DFT results

Within r2SCAN+rVV10, a (010) slab of zirconium germanate (ZrGeO$_4$) in P2$_1$/c (4.7 Å thin film) (remark: doubtful: it includes the strain energy of another functional's geometry) is found to have a surface energy per unit area of 1.40 J/m^2.

Within HSE12s, Ga$_4$Al$_2$AsSb$_5$(100) surface in C2 (19.2 Å thin film) is found to have an electron affinity of 3.98 eV.

InBP$_2$(11$\bar{2}$0) surface in P3m1 (3.6 Å thin film) was studied in PBEsol, where its calculated minimum direct band gap equals 1.079 eV.

Within r2SCAN-L, Hf$_6$NiSe$_2$(10$\bar{1}$0) surface in P$\bar{6}$2m (19.0 Å thin film) is found to have a work function Φ of 3.75 eV.

Within PBEsol, Pd substituting for Co (11-fold site) in CaCo6As4 in P-6m2 (1 in 18) (remark: doubtful: the cells may be in different spin or electronic states, so their differences needn't come from the stated change) is found to have a substitution energy E$_{sub}$ of 0.11 eV.

BaAu$_2$GaGe(100) surface in P4/nmm (4.6 Å thin film) was studied in LDA, where its work function Φ equals 3.27 eV.

SnBiSe$_3$(010) surface in P2$_1$/m (4.0 Å thin film) was studied in r²SCAN, where its surface energy per unit area equals 0.26 J/m^2.

Within r2SCAN+rVV10, neutral $\mathrm{Sb_{As}}$ (site 1 of 4) in InGa$_6$As$_4$Sb$_3$ in P1 (supercell size: 28 atoms, reference: pure elements) is found to have a formation energy of 0.45 eV.

HfRhNiZn in I$\bar{4}$m2 was studied in PBEsol, where its C$_{13}$ equals 167.3 GPa, its C$_{33}$ equals 242.4 GPa, its C$_{44}$ equals 90.80 GPa, its Poisson's ratio from the Hill-averaged bulk and shear moduli equals 0.347, its longitudinal sound speed in the polycrystalline material equals 4.771 km/s and its polycrystalline transverse sound velocity equals 2.308 km/s.

MoAlN$_2$(11$\bar{2}$0) surface in P3m1 (6.0 Å thin film) was studied in PBEsol, where its surface energy per unit area equals 1.39 J/m^2.

Within r²SCAN, In$_6$Al$_2$N$_4$AsP$_3$ in Cm is found to have a calculated band gap of 0.00 eV.

Within HSE06, neutral $\mathrm{Cd_{i}}$ in Cd$_5$ZnS$_2$Te$_4$ in P3m1 (calculated in a cell of 48 atoms) is found to have a calculated widest band gap in the vicinity of the Fermi level of 0.221 eV and a calculated HOMO-LUMO energy gap ΔE$_{HL}$ of 0.055 eV.

Within MS-B86bl, neutral $\mathrm{V_{Sb}}$ (site 5 of 6) in ordered Ga$_{0.875}$Al$_{0.125}$As$_{0.25}$Sb$_{0.75}$ in Pm (calculated in a cell of 32 atoms) is found to have a calculated HOMO-LUMO energy gap ΔE$_{HL}$ of 0.000 eV.

Within PBEsol, neutral $\mathrm{V_{Pt}}$ (next to 12 Pt) in CoPt$_4$ in I4/mmm (calculated in a cell of 25 atoms) is found to have a density of states within about 0.4 eV of the Fermi energy of 1.241 states/eV per atom, a spin polarisation near the Fermi level of -18.49 %, a net μ$_{spin}$ per cell of 13.89 μB and a maximum local spin moment of 1.988 μB.

Within r²SCAN, Sr$_2$Ni$_2$As$_2$N in C2/m is found to have a mean atomic volume of 18.9 Å³ per atom.

Ir substituting for Nb in Sr2NbN3 in C2/c (1 in 4) was studied in HSE06 (remark: doubtful), where its substitution energy E$_{sub}$ equals 5.82 eV.

$\mathrm{S_{Sb}}$ (site 3 of 3) in Ga$_7$AsSb$_6$ in Imm2 (1/12 substitution) was studied in SCAN+rVV10 (remark: doubtful: it includes the strain energy of another functional's geometry), where its substitution energy E$_{sub}$ equals -0.18 eV.

The (010) surface of Sn2Si3C4Ge in Imm2 (5.1 Å film) was studied in PBEsol, where its work function Φ equals 5.00 eV.

Within r²SCAN, VCr(111) surface in Fd$\bar{3}$m (13.3 Å thin film) is found to have a density of states within about 0.2 eV of the Fermi energy of 0.871 states/eV per atom.

Within PBEsol, the (110) surface of In2GaAs3 in C2221 (17.0 Å film) is found to have an electron affinity of 3.96 eV.

Within r²SCAN, Al substituting for Co (8-fold site) in Co5Si3 in P63/mcm (1 in 20) is found to have a substitution energy E$_{sub}$ of 0.47 eV.

In$_3$Al$_2$NP$_4$(010) surface in Cm (3.9 Å thin film) was studied in r²SCAN, where its ionisation energy equals 5.95 eV.

Within GAM, a neutral Ga vacancy (site 5 of 8) in Ga8P7As in P1 (32-atom cell, from the pure elements) (remark: doubtful: it includes the strain energy of another functional's geometry) is found to have a formation energy of 4.43 eV.

Within r²SCAN, BaMgCdPAs in Cmc2$_1$ is found to have an orientationally averaged effective hole mass (harmonic average) of 0.295 m_e, a G$_{Hill}$ of 22.90 GPa, a Hill Young's modulus E$_H$ of 59.76 GPa, a Poisson's ratio from the Hill-averaged bulk and shear moduli of 0.304, a longitudinal sound speed in the polycrystalline material of 4.047 km/s and a polycrystalline transverse sound velocity of 2.146 km/s.

Within PBEsol, $\mathrm{Ra_{Ba}}$ in Ba$_2$Nb$_5$O$_9$ in P4/mmm (1/4 substitution) is found to have a substitution energy E$_{sub}$ of 0.45 eV.

$\mathrm{Cu_{Pt}}$ in platinum monoboride (PtB) in R$\bar{3}$m (1/14 substitution) was studied in r²SCAN, where its substitution energy E$_{sub}$ equals 1.05 eV.

Within PET-OMat-S (machine-learned potential), neutral $\mathrm{Bi_{i}}$ in BaMgBiH in P3m1 (supercell size: 32 atoms, reference: pure elements) is found to have a formation energy of 2.85 eV.

$\mathrm{Na_{Sr}}$ in Sr$_2$VPO$_7$ in Cm (1/6 substitution) was studied in r²SCAN, where its lattice parameter a equals 7.396 angstrom, its lattice constant b equals 9.567 angstrom, its c lattice constant equals 4.856 angstrom, its average bond length at the dopant site (6 nearest neighbors) equals 2.429 angstrom and its volumetric strain based on volume per atom equals -1.379 %.

Within r²SCAN, neutral $\mathrm{Cu_{Mo}}$ in Ti$_4$MoCu$_3$ in P4/mmm (calculated in a cell of 32 atoms) is found to have a density of states within about 0.4 eV of the Fermi energy of 0.881 states/eV per atom, a spin polarisation near the Fermi level of 5.43 %, a net μ$_{spin}$ per cell of 9.072 μB and a maximum local spin moment of 0.748 μB.

Within r²SCAN, CuAgZnBr$_4$ in P222 is found to have a ΔH$_f$ of -0.77 eV/atom.

Within optB88-vdW, Ba$_4$PtAg$_2$(110) surface in C2/m (4.5 Å thin film) is found to have a density of states within about 0.2 eV of the Fermi energy of 0.813 states/eV per atom.

Cs$_2$Tl$_3$IBr$_4$ in Cm was studied in PBEsol, where its ΔH$_{mix}$ relative to Cs$_2$Tl$_3$I$_5$ (C2/m) and Cs$_2$Tl$_3$Br$_5$ (C2/m) equals 3.703 meV atom⁻¹.